DFT results

Formula, Space group, Method, Remark, Alloy formation enthalpy from the C2/m parent compounds Pb2HgO2Cl2 and Sn2HgO2Cl2 [meV atom⁻¹]
monoclinic SnPbHgO2Cl2, Cm, DFT-PBEsol, doubtful: the cell and its end members may not have kept one structure, -4.011